DFT results

crystal; symmetry; theory; result
Au2Cs3O4; #5; r²SCAN; ΔEf -1.0 eV/atom
Y3Mg2AgAu3; Amm2; r²SCAN; "energy width ΔE of the hyperbolic window 0.00 eV; mean ε2 over 800–2500 nm (interband only, no Drude term) 37"
RuLaGeSi2; #107; r²SCAN; "rigidity modulus 59.9 GPa; Young's modulus E 153 GPa; Poisson coefficient 0.28; theoretical density 6.55 g/cm³; bulk modulus B 115 GPa; universal anisotropy index A^U 0.02"
V2CoPt; P4/mmm; r²SCAN; "lightness in the CIE L*a*b* color space 83; CIE 1976 a* coordinate -1; CIELAB b* (+ yellow, − blue) 1; C*ab 1"
CuPt6Hf; #123; r²SCAN; "⟨q_Bader⟩(Hf) 2.01 e; ⟨q_Bader⟩(Pt) -0.41 e; ⟨q_Bader⟩(Cu) 0.45 e"
BeTa2; #140; r²SCAN; "energy width ΔE of the hyperbolic window 0.00 eV; mean ε2 over 800–2500 nm (interband only, no Drude term) 36"
NaBaRhH6; F-43m; r²SCAN; "Ba 5p PDOS per atom integrated over occupied states 6.0; occupied Ba 5p band centre relative to the VBM -10.77 eV; Rh 4d PDOS per atom integrated over occupied states 8.4; occupied Rh 4d band centre relative to the VBM -0.91 eV; H 1s PDOS per atom integrated over occupied states 1.3; occupied H 1s band centre relative to the VBM -1.67 eV"
UKS3; #221; r²SCAN+rVV10; volume per atom 28 Å³/atom